DFT results

formula & case & functional & remark & quadrupole coupling C_Q of ⁷¹Ga [MHz] & field-gradient asymmetry η \\
\hline
InGaZnO$_4$ (amorphous) & Ga atom (bonded to 4 O; to 5 O without the defect; 2.29 Å from the defect) at an O vacancy holding one H (charge +1; as H on metal; the missing O was bonded to 1 In, 1 Ga and 1 Zn; nearest metals In at 1.9 Å, Ga at 2.3 Å, Zn at 2.4 Å, In at 2.8 Å and In at 3.4 Å) & DFT-r2SCAN & such values missed their lab check; a learned potential made the glass & 27.8 & 0.66 \\